Calculated properties

Within DFT (r2SCAN), the (215) facet of In5 S12 Tb3 (space group P2₁/m) (remark: perhaps lowered by a distortion) is found to have a surface energy of 0.63 J/m².
Within DFT (r2SCAN), the (010) surface of Ti11O18 (space group P1) is found to have a surface energy of 1.19 J/m².
The (111) facet of As1 La3 S6 (space group Cmc2₁) was studied in r2SCAN+rVV10, where its surface energy equals 0.56 J/m².
Within DFT (LDA), the (170) facet of B3 Cr2 (space group Cmcm) (spin polarisation off) is found to have a surface energy of 2.69 J/m².
The (11̄0) facet of ordered GeTe₀.₂₅S₀.₇₅ (space group P1̄) was studied in r2SCAN+rVV10, where its surface energy equals 0.31 J/m².
Within DFT (r2SCAN), the (100) surface of Th3OsTe2 (space group Pnma) is found to have a surface energy of 0.68 J/m².
Within DFT (r2SCAN), the (100) facet of Li1 Nb10 O18 (space group P2₁/c) is found to have a surface energy of 1.25 J/m².
Within DFT (r2SCAN), the (100) facet of Al5 Se8 (space group F4̄3m) is found to have a surface energy of 0.11 J/m².
Within r2SCAN+rVV10, the (101) facet of Ag2 Ga1 Se4 Tl1 (space group I4̄) is found to have a surface energy of 0.43 J/m².
The (311) facet of Be2 Co1 (space group Fd3̄m) was studied in DFT (r2SCAN), where its surface energy equals 2.72 J/m².
Within DFT (r2SCAN), the (022̄3) facet of Al3 Mn4 Ti2 (space group P3̄m1) is found to have a surface energy of 1.73 J/m².
Within DFT (r2SCAN), the (022̄1) facet of ordered Ta₁.₅Nb₁.₅Sn (space group R32) is found to have a surface energy of 2.11 J/m².
The (100) facet of cubic antiperovskite Ca₃SbN was studied in DFT (r2SCAN) (remark: may be polar), where its surface energy equals 1.04 J/m².
Within DFT (r2SCAN), the (10-12) surface of RaAl2O4 (space group P6322) is found to have a surface energy of 1.54 J/m².
The (321) facet of Ir3Ge7-type Mo₃Sb₇ was studied in DFT (r2SCAN), where its surface energy equals 1.05 J/m².
Within DFT (r2SCAN), the (001) facet of Co1 Fe1 Si1 (space group Pnma) is found to have a surface energy of 1.89 J/m².